insertion channel of the gas-phase SiH2 + SiBr4 reaction leading to SiH2BrSiBr3; ωB97M-V//ωB97X-D3(BJ); H(products) − H(reactants) at 298 K: -229.7 kJ/mol; reaction Gibbs energy Δ_rG at 100 °C and 1 bar: -177.5 kJ/mol; reaction Gibbs energy Δ_rG at 200 °C and 1 bar: -162.6 kJ/mol; reaction Gibbs energy Δ_rG at 300 °C and 1 bar: -147.7 kJ/mol; reaction Gibbs energy Δ_rG at 400 °C and 1 bar: -132.8 kJ/mol
the gas-phase reaction Ru(tmm)(CO)2 + SiH(OSiH3)3 → RuH(Si(OSiH3)3)(tmm)(CO)2, second reactant: a molecular model of a hydride; surface modeled: silica; tmm: trimethylenemethane; r2SCAN-D4//ωB97X-D3(BJ) (remark: not checked against measurements; a species has a lower, rearranged form; the bond is only partly broken in the product); H(products) − H(reactants) at 298 K: -123.5 kJ/mol
the gas-phase reaction Ti(tBu)(OMe)3 → TiH(OMe)3 + Me2C=CH2; CCSD(T)//PBE0-D3(BJ) (remark: not checked against measurements); molar enthalpy of reaction, Δ_rH_m, at 298 K: 112.3 kJ/mol
insertion channel of the gas-phase SiF2 + TaF5 reaction leading to Ta(SiF3)F4; PBE0-D3(BJ)//ωB97X-D3(BJ) (remark: the same calculation in ωB97M-V missed its lab check on transition metals' reaction enthalpies); H(products) − H(reactants) at 298 K: -106.6 kJ/mol
gas-phase abstraction Ir(acac)(cod) + H → Ir(cyclo[CH2CH2CHCHCH2CHCHCH])(acac) + H2, acac: acetylacetonate, cod: 1,5-cyclooctadiene; ωB97M-V//ωB97X-D3(BJ) (remark: this method missed its lab check on transition metals' reaction enthalpies); H(products) − H(reactants) at 298 K: -49.4 kJ/mol; reaction Gibbs energy Δ_rG at 100 °C and 1 bar: -61.3 kJ/mol; reaction Gibbs energy Δ_rG at 200 °C and 1 bar: -64.8 kJ/mol; reaction Gibbs energy Δ_rG at 300 °C and 1 bar: -68.4 kJ/mol; reaction Gibbs energy Δ_rG at 400 °C and 1 bar: -72.1 kJ/mol
gas-phase reaction SiH3N(C(CH3)(NCH(CH3)2))(CH(CH3)2) → HiPr-amd + SiH2, HiPr-amd: N,N'-diisopropylacetamidine; rev-vdW-DF2//PBE0-D3(BJ) (remark: not checked against measurements); 298 K enthalpy of reaction: 261.0 kJ/mol
gas-phase reaction WBr3 → WBr2 + Br; CCSD(T)//PBE0-D3(BJ) (remark: not checked against measurements; a ground state's spin is unsure); 298 K enthalpy of reaction: 361.2 kJ/mol
gas-phase reaction CH3CH(CH3)CHC(CH3)CH3 → CH3CHCHC(CH3)CH3 + CH3; RPBE//PBE0-D3(BJ); 298 K enthalpy of reaction: 249.2 kJ/mol
the gas-phase abstraction ScCl3 + H → ScCl2 + HCl; PBE0-D3(BJ)//ωB97X-D3(BJ) (remark: the same calculation in ωB97M-V missed its lab check on transition metals' reaction enthalpies); H(products) − H(reactants) at 298 K: 75.3 kJ/mol
gas-phase reaction Ru(acac)2(CO)2 + H2 → RuH(acac)(CO)2 + Hacac, acac: acetylacetonato; PBE0-D3(BJ) (remark: not checked against measurements); molar enthalpy of reaction, Δ_rH_m, at 298 K: 40.6 kJ/mol; ΔS(298 K, 1 bar) for the reaction: 92 J/(mol K)
gas-phase reaction BiH2(OEt) → BiH3 + MeCHO; ωB97M(2)//PBE0-D3(BJ) (remark: not checked against measurements); molar enthalpy of reaction, Δ_rH_m, at 298 K: 59.5 kJ/mol
gas-phase reaction HMe-amd → CH3NCCH2 + CH3NH2, HMe-amd: N,N'-dimethylacetamidine; PBE0-D3(BJ) (remark: not checked against measurements); 298 K enthalpy of reaction: 158.6 kJ/mol; reaction entropy change, ΔS_r, at 298 K and 1 bar: 169 J/(mol K)
gas-phase reaction PH2Cl → PH + HCl; ωB97M(2)//PBE0-D3(BJ) (remark: not checked against measurements); molar enthalpy of reaction, Δ_rH_m, at 298 K: 218.0 kJ/mol
the gas-phase reaction MoCl5 → MoCl4 + Cl; rev-vdW-DF2//PBE0-D3(BJ); 298 K enthalpy of reaction: 233.3 kJ/mol
gas-phase reaction of Pt(CH2CHCH2)2 with HI giving the oxidative-addition product PtH(CH2CHCH2)2I; ωB97M-V//ωB97X-D3(BJ) (remark: this method missed its lab check on transition metals' reaction enthalpies; a species has a lower, rearranged form); H(products) − H(reactants) at 298 K: -24.2 kJ/mol; reaction Gibbs energy Δ_rG at 100 °C and 1 bar: 28.6 kJ/mol; reaction Gibbs energy Δ_rG at 200 °C and 1 bar: 43.1 kJ/mol; reaction Gibbs energy Δ_rG at 300 °C and 1 bar: 57.6 kJ/mol; reaction Gibbs energy Δ_rG at 400 °C and 1 bar: 72.0 kJ/mol
the gas-phase reaction Cu(P(CH3)3)(acac) → Cu(P(CH3)3) + acac, acac: acetylacetonate; rev-vdW-DF2//PBE0-D3(BJ) (remark: not checked against measurements); 298 K enthalpy of reaction: 408.0 kJ/mol